DFT results

r2SCAN shifted to the HSE06 gap predicts that monoclinic Li3 Np2 S6 Ti1 (C2/m) has a refractive index at 589 nm in a direction 3° from the a axis of 0.98, a refractive index along the b axis at 589 nm of 2.44 and a refractive index at 589 nm nearly normal to the ab plane of 2.62.
r²SCAN gives monoclinic Pd2 Sc2 Si1 (C2/c) a Sc 3d contribution to N(EF) in states per eV per Sc atom of 0.66, a Pd 4d contribution to N(EF) in states per eV per Pd atom of 0.13 and a Si 3p contribution to N(EF) in states per eV per Si atom of 0.31.
r²SCAN gives tetragonal Al2 Rh1 Ta1 (P4/mmm) (remark: metallic, and in good metals electrons carry most of the heat) a K/μ of 1.87, a longitudinal speed of sound of 5.82 km s⁻¹, a shear sound velocity of 3.25 km s⁻¹, an average sound speed v_avg of 3.62 km s⁻¹, a TD of 439 K and a κL,min of 1.1 W/(m·K).
r²SCAN predicts that Y2Rh5P2 (P4/mmm) has an Y 4d contribution to N(EF) in states per eV per Y atom of 0.20, a Rh 4d contribution to N(EF) in states per eV per Rh atom of 0.39 and a P 3p contribution to N(EF) in states per eV per P atom of 0.14.
r2SCAN+rVV10 gives triclinic C₆H₁₂Cl₄N₂O₂Sn (P1̄) an energy above the ground-state hull of 160 meV atom⁻¹, a cohesive energy (E_coh) of 4.17 eV atom⁻¹, a D_calc of 2.08 g/cm^3 and a formation energy per atom including spin-orbit coupling of -0.532 eV atom⁻¹.
r²SCAN gives orthorhombic Sc3 Y5 (Cmmm) an average volume of yttrium atoms by Bader partitioning of 29.0 Å^3 and an average volume of scandium atoms by Bader partitioning of 33.5 Å^3.
r²SCAN predicts that tetragonal C1 Co2 In1 Ni1 (P4/mmm) has an imaginary part of the interband dielectric function at 3 eV of 9.0 and an imaginary part of the interband dielectric function at 5 eV of 15.
r²SCAN gives tetragonal Ge2 In1 Pt7 (I4/mmm) a spectral reflectance R(λ) at 450 nm of 57 %, a spectral reflectance R(λ) at 550 nm of 59 %, a spectral reflectance R(λ) at 633 nm of 62 % and a spectral reflectance R(λ) at 650 nm of 62 %.
r2SCAN+U predicts that Fe3Sb(PO4)6 (R3) has a total spin moment M_spin with spin–orbit coupling (SOC) of 9.00 μB per formula unit.
r2SCAN+rVV10 gives cubic Cs3 O3 Sb1 (P2₁3) an E_form of -1.71 eV atom⁻¹.
r²SCAN predicts that K2CdGe2O6 (C2221) has a minimum germanium–oxygen bond distance d_min of 1.72 Å, a minimum cadmium–oxygen bond distance d_min of 2.15 Å and a minimum potassium–oxygen bond distance d_min of 2.65 Å.
r²SCAN gives rhombohedral Al2 Au4 Sc1 Y1 (R3̄m) an average partial charge on yttrium by Bader partitioning of 1.80 e, an average partial charge on scandium by Bader partitioning of 1.65 e, an average partial charge on gold by Bader partitioning of -1.58 e and an average partial charge on aluminum by Bader partitioning of 1.43 e.
r²SCAN gives tetragonal Ga4 Pr9 (I4/m) an average partial charge on praseodymium by Bader partitioning of 0.82 e and an average partial charge on gallium by Bader partitioning of -1.81 e.
r²SCAN gives orthorhombic Fe3 Ir2 Rh1 (Cmmm) a D(EF) of 0.27 per eV per atom.
HSE predicts that K3Lu(PO4)2 (P21/m) has a calculated minimum vertical gap between the valence and conduction bands of 7.13 eV and a bandgap calculated with spin–orbit coupling (SOC) of 7.06 eV.
r2SCAN+U predicts that cubic Cr1 F6 Ta1 (Fm3̄m) has a VB1–VB2 splitting in the spin channel of the VBM of 0.00 eV.
r2SCAN+U predicts that monoclinic Cs2 Np1 O6 Sr2 (C2/m) has a magnetic moment on the neptunium atom of 1.08 μB.
r2SCAN+U gives monoclinic Mo1 O6 Sr2 Ti1 (P2₁/c) a D_calc of 5.56 g/cm^3.
HSE gives monoclinic Np1 S4 Sc1 Tl2 (P2/m) a calculated bandgap energy of 1.02 eV.
r²SCAN predicts that rhombohedral Bi1 Cs1 F6 (R3̄) has an effective mass of electrons in the (001) plane of 1.3 m_e and an electron m* (∥ c) of 1.7 m_e.
r²SCAN predicts that monoclinic Ga1 Mn4 V1 (C2/m) has an elastic stiffness C46 of -0.7 GPa.
r²SCAN gives Nb5MoMn4 (P4/mmm) a Re εr at 633 nm wavelength of 4.3 and an Im(ε) at 633 nm of 44.
r²SCAN gives PrLuO₃ perovskite an elastic stiffness C44 of 72.8 GPa, an elastic stiffness C55 of 77.1 GPa and an elastic stiffness C66 of 86.6 GPa.
r²SCAN predicts that orthorhombic K1 O4 Rb1 Te1 (Ama2) has a Te 5p orbital occupancy per atom of 1.4, a tellurium 5p band centre (filled states only, valence band top at zero) of -3.51 eV, an O 2p orbital occupancy per atom of 5.0 and an oxygen 2p band centre (filled states only, valence band top at zero) of -1.21 eV.